Simulation summary

SiO2(101) (α-cristobalite, 4.9 single silanols/nm²), reaction O-Al(iBu)2* + H2O → O-Al(iBu)(OH)* + isobutane (co-reactant's ligand exchange; following O-H* + Al(iBu)3 → O-Al(iBu)2* + isobutane; the grafted Al is bonded to one O and one OH of the surface), calculated in a cell of 1.63 square nanometers by r²SCAN+rVV10 => lower limit on νi of the TS imaginary mode 1110 cm-1